First-principles data

We ran DFT (r2SCAN) on orthorhombic SrNb6O16 (Amm2, no. 38) and found that its percentage lattice strain Δa/a at 1% volume dilatation is 0.21, its axial strain εb (%) at a volume strain of 1% is 0.44 and its percent c-axis strain at 1% volumetric strain is 0.35.
We ran r2SCAN+U on Ba3CaFe2O9 (P63/mmc) and found that its percentage lattice strain Δa/a at 1% volume dilatation is 0.34 and its percent c-axis strain at 1% volumetric strain is 0.32.
We ran r2SCAN+rVV10 on rhombohedral HgAsP (R3m, no. 160) and found that its percentage lattice strain Δa/a at 1% volume dilatation is 0.13 and its percent c-axis strain at 1% volumetric strain is 0.74.
We ran DFT (r2SCAN) on orthorhombic CaP6N12H4 (Cmce, no. 64) and found that its percentage lattice strain Δa/a at 1% volume dilatation is 0.29, its axial strain εb (%) at a volume strain of 1% is 0.25 and its percent c-axis strain at 1% volumetric strain is 0.46.
We ran DFT (r2SCAN) on rhombohedral magnesium zirconium trioxide (MgZrO3) (R3c, no. 161) and found that its percentage lattice strain Δa/a at 1% volume dilatation is 0.28 and its percent c-axis strain at 1% volumetric strain is 0.43.
When Ba3GeO (Pnma) is calculated with r2SCAN+rVV10, the percentage lattice strain Δa/a at 1% volume dilatation is 0.39, the axial strain εb (%) at a volume strain of 1% is 0.34 and the percent c-axis strain at 1% volumetric strain is 0.27.
When orthorhombic Zn5Te4S (Imm2, no. 44) is calculated with r2SCAN+rVV10, the percentage lattice strain Δa/a at 1% volume dilatation is 0.34, the axial strain εb (%) at a volume strain of 1% is 0.32 and the percent c-axis strain at 1% volumetric strain is 0.35.
When MnP-type platinum monogermanide is calculated with DFT (r2SCAN), the percentage lattice strain Δa/a at 1% volume dilatation is 0.30, the axial strain εb (%) at a volume strain of 1% is 0.33 and the percent c-axis strain at 1% volumetric strain is 0.36.
When tetragonal Mn3FeAl4 (P4/mmm, no. 123) is calculated with DFT (r2SCAN), the percentage lattice strain Δa/a at 1% volume dilatation is 0.25 and the percent c-axis strain at 1% volumetric strain is 0.50.
When 6H-strontium manganese trioxide is calculated with r2SCAN+U, the percentage lattice strain Δa/a at 1% volume dilatation is 0.34 and the percent c-axis strain at 1% volumetric strain is 0.32.
When orthorhombic Ba3Pt4Al4 (Cmcm, no. 63) is calculated with DFT (r2SCAN), the percentage lattice strain Δa/a at 1% volume dilatation is 0.27, the axial strain εb (%) at a volume strain of 1% is 0.32 and the percent c-axis strain at 1% volumetric strain is 0.40.
We ran DFT (r2SCAN) on orthorhombic Cd2BeO3 (Cmc2_1, no. 36) and found that its percentage lattice strain Δa/a at 1% volume dilatation is 0.33, its axial strain εb (%) at a volume strain of 1% is 0.26 and its percent c-axis strain at 1% volumetric strain is 0.41.